Computed values

MgIn2N2 in P63/mmc; DFT-r2SCAN; total magnetic moment per atom 0.0 Bohr magnetons per atom
PbLaO in #129; DFT-r2SCAN; shear modulus G 26 GPa; E-modulus 68 GPa
Zr4IrCu in #97; DFT-r2SCAN; bulk modulus K 133 GPa
La4Ge3Sb in Cmmm; DFT-r2SCAN; total magnetic moment per atom 0.0 Bohr magnetons per atom